First-principles data

| Crystal | Space group | Functional | Result |
|---|---|---|---|
| LiDyS2 | R-3m | r²SCAN | high-frequency dielectric constant 5.38; ionic dielectric constant 13.4; index of refraction (n) 2.32; optical birefringence 0.209; sub-bandgap reflectance 0.158; electronic dipole polarizability 11.5 Å³ per formula unit |
| rhombohedral Ba2AuN | R-3m | r2SCAN and r2SCAN+rVV10 | high-frequency dielectric constant 11.2; ionic dielectric constant 19.2; index of refraction (n) 3.35; optical birefringence 0.012; sub-bandgap reflectance 0.292; electronic dipole polarizability 20.3 Å³ per formula unit |
| tetragonal Cu2CdO4 | I4_1/a | HSE06 | high-frequency dielectric constant 7.29; index of refraction (n) 2.70; optical birefringence 0.611; sub-bandgap reflectance 0.211; electronic dipole polarizability 12.1 Å³ per formula unit |
| triclinic Na2CoSi4O10 | P-1 | r2SCAN+U and HSE06 | high-frequency dielectric constant 2.44; ionic dielectric constant 3.51; index of refraction (n) 1.56; optical birefringence 0.033; sub-bandgap reflectance 0.048; electronic dipole polarizability 16.8 Å³ per formula unit |
| Sr2FeScO5 | Cmc21 | HSE06 | high-frequency dielectric constant 3.96; index of refraction (n) 1.99; optical birefringence 0.085; sub-bandgap reflectance 0.110; electronic dipole polarizability 14.3 Å³ per formula unit |
| orthorhombic Gd3InO6 | Cmc2_1 | r2SCAN and HSE06 | high-frequency dielectric constant 4.01; ionic dielectric constant 11.7; index of refraction (n) 2.00; optical birefringence 0.070; sub-bandgap reflectance 0.111; electronic dipole polarizability 17.2 Å³ per formula unit |
| monoclinic Pb2WO5 | C2/m | HSE06 | high-frequency dielectric constant 4.03; index of refraction (n) 2.01; optical birefringence 0.105; sub-bandgap reflectance 0.112; electronic dipole polarizability 16.9 Å³ per formula unit |
| rhombohedral lithium hexafluoroaurate (LiAuF6) | R-3 | r²SCAN | high-frequency dielectric constant 2.77; ionic dielectric constant 2.48; index of refraction (n) 1.66; optical birefringence 0.019; sub-bandgap reflectance 0.062; electronic dipole polarizability 8.58 Å³ per formula unit |
| monoclinic GaSi3C3N | Pm | HSE06 | high-frequency dielectric constant 6.09; index of refraction (n) 2.47; optical birefringence 0.053; sub-bandgap reflectance 0.179; electronic dipole polarizability 12.6 Å³ per formula unit |
| tetragonal NbVO4 | I4_1md | HSE06 | high-frequency dielectric constant 5.62; index of refraction (n) 2.37; optical birefringence 0.023; sub-bandgap reflectance 0.165; electronic dipole polarizability 9.63 Å³ per formula unit |
| cubic CoGaCr4S8 | F-43m | HSE06 | high-frequency dielectric constant 9.91; index of refraction (n) 3.15; optical birefringence 0.000; sub-bandgap reflectance 0.268; electronic dipole polarizability 43.9 Å³ per formula unit |
| trigonal BaPtIrO6 | P312 | HSE06 | high-frequency dielectric constant 6.76; index of refraction (n) 2.60; optical birefringence 0.929; sub-bandgap reflectance 0.198; electronic dipole polarizability 21.7 Å³ per formula unit |
| high-pressure orthorhombic iron tetraphosphide | - | r²SCAN | high-frequency dielectric constant 17.3; ionic dielectric constant 5.41; index of refraction (n) 4.15; optical birefringence 0.208; sub-bandgap reflectance 0.374; electronic dipole polarizability 14.2 Å³ per formula unit |
| orthorhombic BaLaCuTe2Se | Cmcm | HSE06 | high-frequency dielectric constant 7.23; index of refraction (n) 2.69; optical birefringence 0.093; sub-bandgap reflectance 0.210; electronic dipole polarizability 29.7 Å³ per formula unit |
| orthorhombic AgPdRhO4 | Imma | r²SCAN | high-frequency dielectric constant 15.8; ionic dielectric constant 3.74; index of refraction (n) 3.98; optical birefringence 0.417; sub-bandgap reflectance 0.358; electronic dipole polarizability 17.1 Å³ per formula unit |
| CuAu-ordered InAlAs2 | P-4m2 | r2SCAN and r2SCAN+rVV10 | high-frequency dielectric constant 9.79; ionic dielectric constant 2.42; index of refraction (n) 3.13; optical birefringence 0.001; sub-bandgap reflectance 0.266; electronic dipole polarizability 18.0 Å³ per formula unit |
| rhombohedral Cs3Y2Br9 | R-3c | HSE06 | high-frequency dielectric constant 3.07; index of refraction (n) 1.75; optical birefringence 0.004; sub-bandgap reflectance 0.075; electronic dipole polarizability 49.2 Å³ per formula unit |
| Na5NpO6 | C2/m | r²SCAN | high-frequency dielectric constant 3.21; ionic dielectric constant 7.99; index of refraction (n) 1.79; optical birefringence 0.032; sub-bandgap reflectance 0.081; electronic dipole polarizability 15.6 Å³ per formula unit |
| tetragonal Al2GeS | I-42d | r²SCAN | high-frequency dielectric constant 8.90; ionic dielectric constant 3.31; index of refraction (n) 2.98; optical birefringence 0.092; sub-bandgap reflectance 0.248; electronic dipole polarizability 15.2 Å³ per formula unit |
| orthorhombic Al5Sb3Te3 | Pmm2 | r2SCAN and r2SCAN+rVV10 | high-frequency dielectric constant 8.49; ionic dielectric constant 1.90; index of refraction (n) 2.91; optical birefringence 0.011; sub-bandgap reflectance 0.239; electronic dipole polarizability 57.4 Å³ per formula unit |
| orthorhombic Mg2GaSbN4 | Pmn2_1 | HSE06 | high-frequency dielectric constant 4.87; index of refraction (n) 2.21; optical birefringence 0.122; sub-bandgap reflectance 0.142; electronic dipole polarizability 13.8 Å³ per formula unit |
| MgAgAs-type ErPdSb | - | r²SCAN | high-frequency dielectric constant 15.8; ionic dielectric constant 2.40; index of refraction (n) 3.98; optical birefringence 0.000; sub-bandgap reflectance 0.358; electronic dipole polarizability 13.7 Å³ per formula unit |
| orthorhombic Y2TeO6 | P2_12_12_1 | r²SCAN | high-frequency dielectric constant 3.73; ionic dielectric constant 8.50; index of refraction (n) 1.93; optical birefringence 0.014; sub-bandgap reflectance 0.101; electronic dipole polarizability 13.5 Å³ per formula unit |
| monoclinic Sr3Al2N4 | C2/c | HSE06 | high-frequency dielectric constant 4.93; index of refraction (n) 2.22; optical birefringence 0.042; sub-bandgap reflectance 0.144; electronic dipole polarizability 18.6 Å³ per formula unit |